DFT results

Task: estimate the r2SCAN result for CuAl₂ (001) [#10] (film 6.6 angstroms in thickness) (remark: doubtful: it includes the strain energy of another functional's geometry).
Answer: surface energy 1.0 J/m2

Q: What does PBE+D3(BJ) give for the W_Mo defect (next to 4 S and 2 Se) in ordered MoS₁.₅Se₀.₅ [#2] (1 out of 8)?
A: The substitution energy is 0.2 eV.

Task: estimate the LAK result for CaSr₂AsBr₃ [#123].
Answer: computed band gap 1.9 eV

Task: estimate the PBEsol result for C substituting for N (site 4 of 4) in Hf5Zr2N7 [R-3m] (14.3% C).
Answer: density of states within about 0.4 eV of the Fermi level 0.283 states/eV per atom

Q: What does PBE give for ordered Mg₀.₅Hg₀.₅Se₀.₅Te₀.₂₅S₀.₂₅ [#6]?
A: The mean distance from Te to its 4 nearest neighbours is 2.792 Å and the mean distance from S to its 4 nearest neighbours is 2.602 Å.

Q: What does optB88-vdW give for Rh₃Si₂ (0001) [#164] (film 20.2 angstroms in thickness)?
A: The computed band gap is 0.0 eV.

Task: estimate the r2SCAN result for N substituting for S in 2H-WS2 [P63/mmc] (under +3% of biaxial strain in the (0001) plane, 25% N).
Answer: computed gap between filled and empty levels 0.000 eV

Task: estimate the PBE result for Ni₂Pd₂PtFe (100) [#5] (film 8.7 angstroms in thickness).
Answer: density of states within about 0.2 eV of the Fermi level 1.113 states/eV per atom, spin polarisation near the Fermi level -65.51 % and largest spin moment on one atom 3.172 μB

Q: What does HSE06@PBE give for a two-dimensional structure of HfSSe [#156] (2-layer stack) (remark: doubtful)?
A: The ionization energy is 6.1 eV.

Task: estimate the PBEsol result for a (100) thin film of CrO₂ (chromium(IV) oxide) (thickness of about 9 Å, with substitution of the outermost O by S).
Answer: computed band gap 0.0 eV

Task: estimate the PBE result for Hf3Zr2S5Te5 [P3m1] (remark: doubtful).
Answer: density of states within about 0.4 eV of the Fermi level 0.213 states/eV per atom

Task: estimate the PBEsol result for FeB-type manganese monoboride (001) [#62] (film 8.1 angstroms in thickness).
Answer: work function 4.9 eV